Computed values

Crystal, Space group, Case, Method, Remark, Result, experiment
MgGa₂GeN₄, I-42m, -, hybrid DFT (HSE06), -, volume 11.5 Å³/atom, -
Rb3KPo2, P-4m2, -, DFT (PBEsol), -, longitudinal speed of sound in a polycrystal 2.217 km/s; transverse speed of sound in a polycrystal 1.173 km/s; elastic Debye temperature 104.7 K, -
NbTa₂, Fd-3m, in the unit cell of ZrTa₂, DFT (PBEsol), -, electron-phonon coupling constant λ 0.864; electrons' mean free path at 300 K 1.689 nm, -
HfNbTi2N4, Cmmm, -, rSCAN, doubtful: it includes the strain energy of another functional's geometry, formation energy -1.75 eV/atom, -
Sr6In2GaSi3, C2, -, DFT (r2SCAN), -, mean distance from In to its 2 nearest neighbours 2.748 Å; mean distance from Ga to its 2 nearest neighbours 2.587 Å, -
CdTiTa, P4/nmm, -, AM05, -, density of states within about 0.2 eV of the Fermi level 0.765 states/eV per atom, -
Ba₂GaAl, R3m, ε_biax = +4.5% in the (0001) plane, mBEEF, doubtful, mean Fermi velocity 2.503 10⁵ m/s, -
ramsdellite-type titanium dioxide, -, -, HISS, -, theoretical smallest direct gap 5.026 eV, "TiO2 (anatase, I41/amd): smallest direct gap = 3.5 eV"